Compound & Symmetry & System & Method & Remark & Result \\
\hline
antifluorite Mg2C & - & [111] axis strained uniaxially by -1% & vdW-DF-cx & - & energy relative to the unstrained cell 0.780 meV/atom; uniaxial stress, positive in tension -1.205 GPa \\
Na2ZnBr4 & Cmmm & +2% biaxial strain in the (001) plane, other dimensions held & PET-MAD-S 1.6 (machine-learned potential) & - & energy relative to the unstrained cell 2.592 meV/atom; mean in-plane stress, positive in tension 0.708 GPa \\
InGaSSe & R3m, No. 160 & -0.8% isotropic strain within the (0001) plane & rVV10 & - & energy relative to the unstrained cell 0.947 meV/atom; mean in-plane stress, positive in tension -0.733 GPa \\
NiSi & Pmmn, No. 59 & +3.6% shear deformation between [010] and [100] & PET-MAD-S 1.6 (machine-learned potential) & - & energy relative to the unstrained cell 4.624 meV/atom; shear stress 3.652 GPa \\
HgGeSe & Pmn2_1, No. 31 & +3.6% biaxial strain parallel to (001), zero out-of-plane strain & r2SCAN & doubtful: it relaxed to a cell whose proportions differ from the given one's by over 8% & energy relative to the unstrained cell 7.814 meV/atom; mean in-plane stress, positive in tension 1.256 GPa \\
double perovskite Sr2CuWO6 & - & +1.5% isotropic strain within the (100) plane & CHGNet 0.3.0 (machine-learned potential) & - & energy relative to the unstrained cell 2.809 meV/atom; mean in-plane stress, positive in tension 2.274 GPa \\
Ba2CuAgSb2 & P-6m2, No. 187 & [11-20] axis strained uniaxially by +2% & PBEsol & - & energy relative to the unstrained cell 2.755 meV/atom; uniaxial stress, positive in tension 1.636 GPa \\
La2CdPtO6 & R-3, No. 148 & +2.4% [1-100] uniaxial strain, lateral dimensions fixed & PET-OMAD-S+D3(BJ) (machine-learned potential) & - & energy relative to the unstrained cell 4.566 meV/atom; uniaxial stress, positive in tension 4.612 GPa \\
CaK2Se2 & P-3m1 & +1.6% biaxial strain in the (10-10) plane, other dimensions held & MS0 & - & energy relative to the unstrained cell 2.266 meV/atom; mean in-plane stress, positive in tension 0.765 GPa \\
Zr2Co3Ni & R-3m, No. 166 & -0.75% isotropic strain within the (10-10) plane & EAM (force field) & - & energy relative to the unstrained cell 1.269 meV/atom; mean in-plane stress, positive in tension -2.000 GPa \\
Zr4NiGaN2 & P-6m2, No. 187 & -0.75% isotropic strain within the (0001) plane & MACE-MPA-0 (machine-learned potential) & - & energy relative to the unstrained cell 1.255 meV/atom; mean in-plane stress, positive in tension -1.756 GPa \\
Sc5GaN6 & C2/m, No. 12 & +3% biaxial strain parallel to (001), zero out-of-plane strain & PET-MAD-S 1.6 (machine-learned potential) & - & energy relative to the unstrained cell 29.40 meV/atom; mean in-plane stress, positive in tension 13.41 GPa \\
6H-SiC & P6_3mc, No. 186 & +1.5% shear deformation between [1-100] and [11-20] & Tersoff (force field) & - & energy relative to the unstrained cell 1.314 meV/atom; shear stress 2.712 GPa \\
WMo2S2Te4 & P3m1 & +2% uniaxial strain along [11-20] & vdW-DF2 & - & energy relative to the unstrained cell 3.185 meV/atom; uniaxial stress, positive in tension 1.960 GPa \\
SbSe2 & C2/m & +1% biaxial strain in the (001) plane & rev-vdW-DF2 & - & energy relative to the unstrained cell 0.743 meV/atom; mean in-plane stress, positive in tension 0.464 GPa \\
InAl3BAs5 & R3m, No. 160 & +0.75% shear deformation between [11-20] and [1-100] & r2SCAN & doubtful: the k-mesh, or the interpolation on it, may be too coarse & energy relative to the unstrained cell 0.104 meV/atom; shear stress 0.238 GPa \\
calcite-type InBO3 & R-3c, No. 167 & [1-100] axis strained uniaxially by -1% & PBEsol & - & energy relative to the unstrained cell 0.788 meV/atom; uniaxial stress, positive in tension -2.218 GPa \\
SrLaCuS3 & Cmcm, No. 63 & +1.6% [010] uniaxial strain, lateral dimensions fixed & r2SCAN & - & energy relative to the unstrained cell 1.127 meV/atom; uniaxial stress, positive in tension 1.095 GPa \\
beta-Ga2Se3 & Cc, No. 9 & +1% [010] uniaxial strain, lateral dimensions fixed & r2SCAN & - & energy relative to the unstrained cell 0.355 meV/atom; uniaxial stress, positive in tension 0.582 GPa \\
TaW4Cr4 & I4/mmm, No. 139 & +1% isotropic strain within the (001) plane & MACE-MPA-0 (machine-learned potential) & - & energy relative to the unstrained cell 4.484 meV/atom; mean in-plane stress, positive in tension 4.921 GPa \\
Ga2AlB2As5 & Cm & -0.5% biaxial strain in the (010) plane & PBEsol & - & energy relative to the unstrained cell 0.709 meV/atom; mean in-plane stress, positive in tension -1.109 GPa \\
Lu4CO3 & Cmmm & -3% biaxial strain in the (001) plane & MACE-MPA-0 (machine-learned potential) & - & energy relative to the unstrained cell 24.89 meV/atom; mean in-plane stress, positive in tension -10.94 GPa \\
Sn4SSe3 & C2/m, No. 12 & -2.4% [001] uniaxial strain, lateral dimensions fixed & optB86b-vdW & - & energy relative to the unstrained cell 4.702 meV/atom; uniaxial stress, positive in tension -2.385 GPa \\
IrPtNi2Al4 & I4mm, No. 107 & [110] axis strained uniaxially by -1.5% & MACE-MPA-0 (machine-learned potential) & - & energy relative to the unstrained cell 0.788 meV/atom; uniaxial stress, positive in tension -1.371 GPa \\
Ta6Al7 & R-3m & -2% uniaxial strain along [11-20] & EAM (force field) & - & energy relative to the unstrained cell 2.160 meV/atom; uniaxial stress, positive in tension -1.983 GPa \\
demicheleite-(Br) (BiSBr) & - & +2.4% isotropic strain within the (010) plane & r2SCAN+D3(BJ) & - & energy relative to the unstrained cell 3.414 meV/atom; mean in-plane stress, positive in tension 0.837 GPa \\
NbAs & I4_1md, No. 109 & +2.25% shear deformation between [100] and [001] & r2SCAN & - & energy relative to the unstrained cell 2.211 meV/atom; shear stress 1.860 GPa \\
LaMoN3 & P21/m & +2% biaxial strain in the (001) plane, other dimensions held & GAM & - & energy relative to the unstrained cell 8.990 meV/atom; mean in-plane stress, positive in tension 4.582 GPa \\
Ba2HfZrF12 & C222, No. 21 & +0.5% isotropic strain within the (100) plane & CHGNet 0.3.0 (machine-learned potential) & - & energy relative to the unstrained cell 0.363 meV/atom; mean in-plane stress, positive in tension 0.743 GPa \\
BaCa5O6 & C2/m, No. 12 & +1.5% isotropic strain within the (001) plane & rigid-ion Morse (force field) & - & energy relative to the unstrained cell 3.031 meV/atom; mean in-plane stress, positive in tension 2.173 GPa \\
beta-MoNi4 & - & [110] axis strained uniaxially by -1.5% & PET-OMat-S (machine-learned potential) & - & energy relative to the unstrained cell 1.701 meV/atom; uniaxial stress, positive in tension -3.070 GPa \\
Pb3Si13 & R3m, No. 160 & +3% [0001] uniaxial strain, lateral dimensions fixed & PET-OMAD-S (machine-learned potential) & - & energy relative to the unstrained cell 8.030 meV/atom; uniaxial stress, positive in tension 3.673 GPa \\